An O atom (bonded to 2 Ga and 1 Zn; 2.65 Å from the defect) at interstitial H (charge +1; as a hydroxyl; nearest metals Ga at 2.4 Å, Zn at 2.6 Å, Zn at 2.8 Å, Ga at 2.8 Å and In at 3.0 Å) in amorphous In-Ga-Zn oxide (In:Ga:Zn = 1:1:2) was studied in HSE06 on r2SCAN geometries (remark: such values missed their lab check; a learned potential made the glass), where its ¹⁷O quadrupolar coupling constant C_Q equals 5.86 MHz.
An O atom (bonded to 4 Zn; 3.17 Å from the defect) at an O vacancy (charge 0; the missing O was bonded to 2 In, 1 Ga and 1 Zn; nearest metals Ga at 1.7 Å, In at 2.1 Å, In at 2.4 Å, Zn at 2.7 Å and Zn at 2.9 Å) in a-InGaZnO (In:Ga:Zn = 2:1:3) was studied in HSE06 on r2SCAN geometries (remark: such values missed their lab check; a learned potential made the glass; it may ionize in a larger cell), where its ¹⁷O quadrupolar coupling constant C_Q equals 1.57 MHz.
Within HSE06 on r2SCAN geometries, an O atom (bonded to 4 Zn at 1.94 to 2.13 Å) in non-crystalline Ga-Zn oxide of metal composition Ga:Zn = 1:2 (pristine, quenched model 1) (remark: such values missed their lab check; a learned potential made the glass) is found to have a ¹⁷O quadrupolar coupling constant C_Q of 3.91 MHz.
Within DFT-r2SCAN, an O atom (bonded to 2 Ga and 2 Zn at 1.82 to 2.27 Å) in amorphous InGaZnO4 (defect-free, quenched sample 2) (remark: such values missed their lab check; a learned potential made the glass) is found to have a ¹⁷O quadrupolar coupling constant C_Q of 4.31 MHz and a quadrupolar asymmetry parameter η_Q of 0.56.
Within LAK on r2SCAN geometries, an O atom (bonded to 4 Zn; 2.64 Å from the defect) at interstitial H (charge -1; as H on metal; nearest metals Zn at 1.6 Å, Zn at 1.8 Å, Zn at 1.8 Å, Zn at 2.5 Å and Zn at 3.3 Å) in non-crystalline In-Zn oxide of metal composition In:Zn = 1:3 (remark: such values missed their lab check; a learned potential made the glass; usually not the lowest form at this charge) is found to have a ¹⁷O quadrupolar coupling constant C_Q of 0.67 MHz.
An O atom (bonded to 3 In and 1 Ga at 1.91 to 2.34 Å) in non-crystalline In-Ga oxide of metal composition In:Ga = 1:1 (pristine, quenched model 3) was studied in DFT-r2SCAN (remark: such values missed their lab check; a learned potential made the glass), where its ¹⁷O quadrupolar coupling constant C_Q equals -2.00 MHz and its quadrupolar asymmetry parameter η_Q equals 0.31.
Within LAK on r2SCAN geometries, an O atom (bonded to 2 In, 1 Ga and 1 Zn; 3.97 Å from the defect) at interstitial H (charge +1; as a hydroxyl; nearest metals Zn at 2.4 Å, Zn at 2.6 Å, In at 2.7 Å, In at 2.9 Å and Zn at 3.0 Å) in a-InGaZnO (In:Ga:Zn = 5:1:6) (remark: such values missed their lab check; a learned potential made the glass) is found to have a ¹⁷O quadrupolar coupling constant C_Q of -2.06 MHz.
An O atom (neighbours Ga at 1.88 Å (which has 3 O), Ga at 1.92 Å (5 O), Zn at 1.99 Å (4 O); 1.79 Å from the defect) at an O vacancy holding one H (charge -1; as H on metal; the missing O was bonded to 2 Ga and 2 Zn; nearest metals Ga at 1.3 Å, Zn at 1.8 Å, Zn at 2.1 Å, Zn at 3.2 Å and Zn at 3.4 Å) in non-crystalline Ga-Zn oxide of metal composition Ga:Zn = 1:1 was studied in LAK on r2SCAN geometries (remark: such values missed their lab check; a learned potential made the glass; metals trap two of the electrons, and in HSE06 such forms are almost never as stable as charge +1; the sign means little, as η is near 1), where its ¹⁷O quadrupolar coupling constant C_Q equals 4.11 MHz and its quadrupolar asymmetry parameter η_Q equals 0.93.
Within LAK on r2SCAN geometries, an O atom (bonded to 1 Ga and 3 Zn; 3.48 Å from the defect) at an O vacancy (charge 0; the missing O was bonded to 4 Zn; nearest metals Zn at 1.5 Å, Zn at 1.6 Å, Zn at 2.3 Å, Zn at 2.4 Å and Zn at 3.6 Å) in non-crystalline Ga-Zn oxide of metal composition Ga:Zn = 1:5 (remark: such values missed their lab check; a learned potential made the glass) is found to have a ¹⁷O quadrupolar coupling constant C_Q of 3.41 MHz.
Within HSE06 on r2SCAN geometries, an O atom (bonded to 1 In and 2 Ga; 3.11 Å from the defect) at an O vacancy holding two H (charge +2; as one H on metal and a hydroxyl; the missing O was bonded to 1 In and 2 Ga; nearest metals Ga at 1.8 Å, In at 2.1 Å, Ga at 2.2 Å, In at 3.3 Å and Ga at 3.6 Å) in amorphous In-Ga oxide (In:Ga = 1:2) (remark: such values missed their lab check; a learned potential made the glass; the structure isn't a minimum in HSE06) is found to have a ¹⁷O quadrupolar coupling constant C_Q of 6.32 MHz.
An O atom (bonded to 3 Ga; 3.18 Å from the defect) at an O vacancy (charge 0; the missing O was bonded to 3 Ga; nearest metals Ga at 1.5 Å, Ga at 1.6 Å, Ga at 2.2 Å, Ga at 3.5 Å and Ga at 3.9 Å) in non-crystalline In-Ga oxide of metal composition In:Ga = 1:5 was studied in DFT-r2SCAN (remark: such values missed their lab check; a learned potential made the glass), where its ¹⁷O quadrupolar coupling constant C_Q equals -4.43 MHz and its quadrupolar asymmetry parameter η_Q equals 0.40.
Within HSE06 on r2SCAN geometries, an O atom (bonded to 1 In, 1 Ga and 1 Zn; 3.02 Å from the defect) at an O vacancy holding one H (charge +1; as H on metal; the missing O was bonded to 1 Ga and 3 Zn; nearest metals Zn at 1.8 Å, Zn at 1.9 Å, Zn at 2.3 Å, Ga at 2.8 Å and Zn at 3.3 Å) in a-InGaZnO (In:Ga:Zn = 1:3:6) (remark: such values missed their lab check; a learned potential made the glass) is found to have a ¹⁷O quadrupolar coupling constant C_Q of 5.49 MHz.
Within DFT-r2SCAN, an O atom (bonded to 2 In and 1 Ga at 1.85 to 2.09 Å) in a-InGaZnO (In:Ga:Zn = 2:1:1) (pristine, quenched model 6) (remark: such values missed their lab check; a learned potential made the glass) is found to have a ¹⁷O quadrupolar coupling constant C_Q of 4.56 MHz and a quadrupolar asymmetry parameter η_Q of 0.37.
An O atom (bonded to 1 In, 2 Ga and 1 Zn at 1.90 to 2.29 Å) in amorphous In-Ga-Zn oxide (In:Ga:Zn = 3:2:1) (defect-free, quenched sample 1) was studied in r2SCAN with semicore states (remark: such values missed their lab check; a learned potential made the glass), where its ¹⁷O quadrupolar coupling constant C_Q equals 2.99 MHz.
Within HSE06 on r2SCAN geometries, an O atom (bonded to 2 In and 2 Ga; 3.04 Å from the defect) at interstitial H (charge +1; as a hydroxyl; nearest metals In at 2.6 Å, Zn at 2.7 Å, In at 2.7 Å, Ga at 2.7 Å and In at 2.8 Å) in a-InGaZnO (In:Ga:Zn = 3:1:1) (remark: such values missed their lab check; a learned potential made the glass) is found to have a ¹⁷O quadrupolar coupling constant C_Q of -2.33 MHz.
An O atom (bonded to 4 In; 3.75 Å from the defect) at an O vacancy (charge +2; the missing O was bonded to 4 In; nearest metals In at 2.2 Å, In at 2.5 Å, In at 2.6 Å, In at 2.6 Å and In at 3.7 Å) in a-InGaZnO (In:Ga:Zn = 10:1:1) was studied in DFT-r2SCAN (remark: such values missed their lab check; a learned potential made the glass), where its ¹⁷O quadrupolar coupling constant C_Q equals -1.60 MHz and its quadrupolar asymmetry parameter η_Q equals 0.73.